According to LDA, a neutral Br-site vacancy (V_Br) (next to 2 Ca and 1 Hg) in monoclinic Ca2HgBr6 (No. 12) (27-atom cell) (remark: doubtful) has a total magnetic moment per cell of 0.500 Bohr magnetons and a largest on-site spin moment of 0.241 Bohr magnetons.
According to PBEsol, Nb substituting for Zn in wurtzite ZnTe (P63mc) (1 in 18) (remark: doubtful: the moment doesn't fit the electron count, so bands are partly filled on this k-mesh) has a total magnetic moment per cell of 2.75 Bohr magnetons and a largest on-site spin moment of 1.695 Bohr magnetons.
At the PBEsol level, a Bi-for-S substitution (Bi_S) in tetragonal Ga2S2Te (No. 109) (1 in 16) shows a total magnetic moment per cell of 1 Bohr magnetons and a largest on-site spin moment of 0.117 Bohr magnetons.
At the r²SCAN level, a Cl-for-S substitution (Cl_S) in tetragonal Cu2GaAlS4 (No. 121) (1 in 16) (remark: doubtful) shows a total magnetic moment per cell of 0.111 Bohr magnetons and a largest on-site spin moment of 0.032 Bohr magnetons.
At the r²SCAN level, V substituting for Ti in karrooite (MgTi2O5) (Cmcm) (1 in 12) shows a total magnetic moment per cell of 1 Bohr magnetons and a largest on-site spin moment of 0.774 Bohr magnetons.
According to PBEsol, an Ag-for-W substitution (Ag_W) in scheelite-type BaWO4 (1 in 8) has a total magnetic moment per cell of 3 Bohr magnetons and a largest on-site spin moment of 0.540 Bohr magnetons.
According to r²SCAN, Au substituting for Zn in Li2ZnSnS4 (Pc) (25% Au) has a total magnetic moment per cell of 1 Bohr magnetons and a largest on-site spin moment of 0.281 Bohr magnetons.
According to LDA, an Ir-for-Cu substitution (Ir_Cu) in 2H-YCuO2 (No. 194) (25% Ir) (remark: doubtful: the moment doesn't fit the electron count, so bands are partly filled on this k-mesh) has a total magnetic moment per cell of 1.156 Bohr magnetons and a largest on-site spin moment of 0.990 Bohr magnetons.
At the PBEsol level, the neutral Cs self-interstitial (Cs_i) in tetragonal Cs5HF4 (No. 87) (30-atom cell) shows a total magnetic moment per cell of 1 Bohr magnetons and a largest on-site spin moment of 0.034 Bohr magnetons.
According to r2SCAN+D3(BJ), a Zr-for-Mg substitution (Zr_Mg) in wolframite-type MgMoO4 (No. 13) (1 in 4) has a total magnetic moment per cell of 2 Bohr magnetons and a largest on-site spin moment of 0.514 Bohr magnetons.
At the r2SCAN+rVV10 level, a Fe-for-In substitution (Fe_In) in chalcopyrite CuInTe2 (1 in 8) shows a total magnetic moment per cell of 5 Bohr magnetons and a largest on-site spin moment of 3.595 Bohr magnetons.
According to r²SCAN, the neutral Cu self-interstitial (Cu_i) in rhombohedral BaIrRhCu (No. 160) (32-atom cell) (remark: doubtful) has a total magnetic moment per cell of 6.684 Bohr magnetons.